| compound | symmetry | system | measured | method | result |
|---|---|---|---|---|---|
| ZrTi4MoO13 | C2/m | - | - | r²SCAN+rVV10 | D_calc 4.28 g/cm3; E_hull (compound itself excluded from the hull) 42 meV/atom; cohesive energy 6.75 eV atom⁻¹ |
| SrCa2SnTe4 | I4/mmm, No. 139 | - | - | r²SCAN+rVV10 | D_calc 4.95 g/cm3; E_hull (compound itself excluded from the hull) 27 meV/atom; cohesive energy 4.00 eV atom⁻¹ |
| AcP | Fm-3m | - | - | r2SCAN | D_calc 6.83 g/cm3; E_hull (compound itself excluded from the hull) -247 meV/atom; cohesive energy 5.22 eV atom⁻¹ |
| W2NiP4 | R-3m, No. 166 | - | - | r2SCAN | D_calc 8.79 g/cm3; E_hull (compound itself excluded from the hull) 20 meV/atom; cohesive energy 5.33 eV atom⁻¹; density of states at the Fermi level 0.25 per eV per atom |
| Zr3Nb3CN5 | P4mm, No. 99 | - | - | r2SCAN | D_calc 7.63 g/cm3; E_hull (compound itself excluded from the hull) 100 meV/atom; cohesive energy 7.09 eV atom⁻¹; density of states at the Fermi level 0.41 per eV per atom |
| CsRbPdGe2 | P-1, No. 2 | - | - | r²SCAN+rVV10 | D_calc 5.01 g/cm3; E_hull (compound itself excluded from the hull) 117 meV/atom; cohesive energy 3.07 eV atom⁻¹; density of states at the Fermi level 0.43 per eV per atom |
| diniobium pentoxide | P2_1/c, No. 14 | - | Nb2O5 (phase not stated): density 4.6 g/cm³ (given as specific gravity), cohesive energy 6.85 eV per atom (atomization enthalpy at 298 K, from measured heats, thermochemical cycle) | r2SCAN | D_calc 5.06 g/cm3; E_hull (compound itself excluded from the hull) 36 meV/atom; cohesive energy 6.70 eV atom⁻¹ |
| Ti4Fe3Cd2 | I4/mmm | - | - | r2SCAN | D_calc 6.96 g/cm3; E_hull (compound itself excluded from the hull) 31 meV/atom; cohesive energy 4.01 eV atom⁻¹; density of states at the Fermi level 0.62 per eV per atom |
| Ac3AsSe3 | R3c, No. 161 | - | - | r2SCAN | D_calc 7.86 g/cm3; E_hull (compound itself excluded from the hull) -19 meV/atom; cohesive energy 5.23 eV atom⁻¹ |
| YCuMg3S5 | C2/m, No. 12 | - | - | r2SCAN | D_calc 3.54 g/cm3; cohesive energy 4.40 eV atom⁻¹ |
| MgZr12TlC6Te4 | P-6, No. 174 | - | - | r2SCAN | D_calc 7.20 g/cm3; E_hull (compound itself excluded from the hull) 46 meV/atom; cohesive energy 6.18 eV atom⁻¹; density of states at the Fermi level 0.20 per eV per atom |
| ErY15Ni15ThO56 | R-3m, No. 166 | - | - | r²SCAN+U | D_calc 6.02 g/cm3 |
| Sm(SeO4)(OH) | P-1, No. 2 | - | - | r²SCAN+rVV10 | D_calc 4.69 g/cm3; E_hull (compound itself excluded from the hull) -39 meV/atom |
| Na5B6C2N4 | P-3, No. 147 | - | - | r²SCAN+rVV10 | D_calc 1.42 g/cm3; E_hull (compound itself excluded from the hull) 51 meV/atom; cohesive energy 5.27 eV atom⁻¹; density of states at the Fermi level 0.09 per eV per atom |
| HoNi4In | P63mc | - | - | r2SCAN | D_calc 10.11 g/cm3; E_hull (compound itself excluded from the hull) 23 meV/atom; density of states at the Fermi level 0.51 per eV per atom |
| Ba2Sr2O(O2)3 | Pmma | - | - | r²SCAN+rVV10 | D_calc 5.36 g/cm3; E_hull (compound itself excluded from the hull) 53 meV/atom; cohesive energy 4.84 eV atom⁻¹ |
| Ca2Al2O5 | Pbam | - | Ca2Al2O5 (Ima2): density 3.481 g/cm³ (X-ray density) | r2SCAN | D_calc 3.63 g/cm3; E_hull (compound itself excluded from the hull) 66 meV/atom; cohesive energy 6.08 eV atom⁻¹ |
| MnTi3Te6 | R-3 | - | - | r2SCAN | D_calc 6.08 g/cm3; E_hull (compound itself excluded from the hull) 12 meV/atom; cohesive energy 3.88 eV atom⁻¹; density of states at the Fermi level 0.49 per eV per atom |
| Tl2Mg15Be15S32 | P2, No. 3 | NSP calculation | - | r²SCANh | D_calc 2.68 g/cm3 |
| Ti3GeSi5 | C2, No. 5 | - | - | r2SCAN | D_calc 4.61 g/cm3; E_hull (compound itself excluded from the hull) 67 meV/atom; cohesive energy 5.06 eV atom⁻¹; density of states at the Fermi level 0.40 per eV per atom |
| Sc5Se2S6 | P4_332, No. 212 | - | - | r²SCAN+rVV10 | D_calc 3.37 g/cm3; E_hull (compound itself excluded from the hull) 93 meV/atom; cohesive energy 5.45 eV atom⁻¹; density of states at the Fermi level 0.49 per eV per atom |
| GaAlSeS2 | P-3m1 | - | - | r²SCAN+rVV10 | D_calc 3.78 g/cm3; E_hull (compound itself excluded from the hull) 44 meV/atom; cohesive energy 4.07 eV atom⁻¹ |
| AgPtF6 | P-1, No. 2 | - | - | r2SCAN | D_calc 6.35 g/cm3; E_hull (compound itself excluded from the hull) -75 meV/atom; cohesive energy 3.20 eV atom⁻¹ |
| Ni3CoO4 | Cmmm | - | - | r²SCAN+U | D_calc 6.69 g/cm3; E_hull (compound itself excluded from the hull) 4 meV/atom |